DFT results

Formula & Symmetry & Functional & γ (r2SCAN) [mJ/(mol K²)] \\
\hline
HoYRu2B4 (holmium yttrium ruthenium boride) & Pmc2_1, no. 26 & r²SCAN with the coupling to phonons & 27.97 \\
HoTaC2 & R-3m & r²SCAN with the coupling to phonons & 1.79 \\
intermetallic Ac3Os & P6_322, no. 182 & r²SCAN with the coupling to phonons & 11.80 \\
Nd2GeSe & P4/mmm, no. 123 & r²SCAN with the coupling to phonons & 2.21 \\